First-principles data

LAK on r2SCAN geometries predicts that an In atom (bonded to 5 O; to 6 O without the defect; 3.53 Å from the defect) at interstitial H (charge -1; as a hydroxyl; nearest metals Zn at 2.6 Å, Zn at 2.7 Å, Zn at 2.8 Å, In at 2.9 Å and In at 3.3 Å) in melt-quenched amorphous InGaZnO4 (quench rate 270 K/ps) (remark: such values missed their lab check, which had only other elements; a learned potential made the glass; metals trap two of the electrons, and in HSE06 such forms are almost never as stable as charge +1; includes a lasting rearrangement of the glass) has a quadrupole coupling constant C_Q of ¹¹⁵In of -306 MHz.